Calculated properties

compound	method	remark	bond strength (BDE, 0 K) [eV]
the gas-phase dissociation MoHCl4 → MoCl4 + H	CCSD(T)//ωB97X-D3(BJ)	not checked against measurements	1.34